Calculated properties

formula  space group  case  functional  result
ZrTi₆VN₄  Amm2  neutral Ti vacancy defect (Va_{Ti}) (site 2 of 3), simulation box of 24 atoms  r2SCAN  N(E) within ~0.4 eV of EF 0.552 states/eV per atom
Ba₂ScAgO₄  P4/mmm  Ca-for-Sc substitution (Ca_{Sc}), 1 in every 4 substituted  r2SCAN  calculated largest eigenvalue gap in the neighborhood of the Fermi level 2.321 eV; calculated energy gap between occupied and unoccupied states 0.000 eV
MgCd2Te3  Cmc21  (110) surface, 13.5 Å film  sX-LDA  E_vac − E_VBM 6.07 eV
La₃SiN₃O₂  Fmm2  Se-for-O substitution (Se_{O}) (14-fold site), 1 in every 8 substituted  HSE06  calculated largest eigenvalue gap in the neighborhood of the Fermi level 2.795 eV; calculated energy gap between occupied and unoccupied states 2.795 eV
ScAgGe(112̄0) surface  P6̄m2  film thickness 4.3 Å  r2SCAN  N(E) within ~0.2 eV of EF 0.608 states/eV per atom
FeSi4P4  P1  Rh substituting for Fe, 1 in 4  r2SCAN  unit-cell edge length a 4.894 Å; cell parameter along the b axis 5.572 Å; lattice parameter c 6.098 Å; avg. dopant–NN distance (6 neighbors) 2.395 Å; lattice volume change on a per-atom basis 1.455 %
MgCrO₄  C2/m  P-for-O substitution (P_{O}) (site 3 of 5), 1 in every 32 substituted  PBEsol  net μ_spin per cell 3 Bohr magnetons; largest atomic spin magnetic moment 0.744 Bohr magnetons
La₂Ag₃Zn₄In  P4̄m2  neutral In-on-Ag antisite (In_{Ag}) (5-fold site), simulation box of 30 atoms  r2SCAN+SOC  N(E) within ~0.4 eV of EF 0.621 states/eV per atom